First-principles data

KYLuF7 (Amm2, no. 38)
functional: HSE06+BSE
remark: doubtful
binding energy of the lowest Q = 0 exciton: 3.843 eV
lowest dipole-allowed exciton energy: 5.341 eV
n_BSE(589 nm): 1.530

SrPbF4 (R-3m, no. 166), using the SrCaF4 cell parameters
functional: HSE06+BSE
binding energy of the lowest Q = 0 exciton: 1.102 eV
lowest dipole-allowed exciton energy: 5.101 eV
n_BSE(589 nm): 1.849

LiSc2NbO6 (R3)
functional: HSE06+BSE
binding energy of the lowest Q = 0 exciton: 1.134 eV
lowest dipole-allowed exciton energy: 4.606 eV
n_BSE(589 nm): 2.215

Ba3As2O8 (R-3m, no. 166), using the Ba3V2O8 cell parameters
functional: HSE06+BSE
binding energy of the lowest Q = 0 exciton: 1.084 eV
n_BSE(589 nm): 1.907

YScF6 (Fm-3m, no. 225), using the YGaF6 cell parameters
functional: HSE06+BSE
binding energy of the lowest Q = 0 exciton: 2.871 eV
lowest dipole-allowed exciton energy: 7.535 eV
n_BSE(589 nm): 1.510

Cs2KInCl6 (R-3, no. 148)
functional: HSE06+BSE
binding energy of the lowest Q = 0 exciton: 1.663 eV
lowest dipole-allowed exciton energy: 3.874 eV
n_BSE(589 nm): 1.762

CaMg2P2O8 (R-3, no. 148)
functional: HSE06+BSE
binding energy of the lowest Q = 0 exciton: 0.799 eV
lowest dipole-allowed exciton energy: 6.590 eV
n_BSE(589 nm): 1.745

elpasolite Cs2KGaF6
functional: HSE06+BSE
binding energy of the lowest Q = 0 exciton: 1.810 eV
lowest dipole-allowed exciton energy: 7.173 eV
n_BSE(589 nm): 1.552

KAuCl2 (C2/m, no. 12)
functional: HSE06+BSE
binding energy of the lowest Q = 0 exciton: 2.326 eV
n_BSE(589 nm): 1.752

cubic double perovskite Sr2AlNbO6, biaxially strained by +3% in the (111) plane
functional: HSE06+BSE
binding energy of the lowest Q = 0 exciton: 0.671 eV
n_BSE(589 nm): 2.193

CsKH2S2 (Pm), -2% biaxial strain in the (100) plane
functional: G0W0+BSE
binding energy of the lowest Q = 0 exciton: 0.781 eV
lowest dipole-allowed exciton energy: 5.020 eV
n_BSE(589 nm): 1.750

h-BN (P63/mmc), +4.5% shear strain between [1-100] and [0001]
functional: HSE06+BSE
binding energy of the lowest Q = 0 exciton: 0.699 eV
lowest dipole-allowed exciton energy: 5.190 eV
n_BSE(589 nm): 2.182
experimental value: unstrained BN (hexagonal, P63/mmc): exciton binding energy 150 meV (approximate), refractive index 1.8

RbKAlF5 (Pmmm, no. 47), [010]–[100] shear strain: +1.5%
functional: HSE06+BSE
binding energy of the lowest Q = 0 exciton: 1.752 eV
lowest dipole-allowed exciton energy: 7.114 eV
n_BSE(589 nm): 1.427

Hf2TiGeO8 (Cmm2)
functional: HSE06+BSE
binding energy of the lowest Q = 0 exciton: 0.645 eV
n_BSE(589 nm): 2.204

YO2 (C2/m, no. 12), using the LuO2 cell parameters
functional: HSE06+BSE
binding energy of the lowest Q = 0 exciton: 1.831 eV
n_BSE(589 nm): 2.083

LaYV2O8 (I-4m2, no. 119)
functional: HSE06+BSE
remark: doubtful
binding energy of the lowest Q = 0 exciton: 1.115 eV
lowest dipole-allowed exciton energy: 3.892 eV
n_BSE(589 nm): 2.120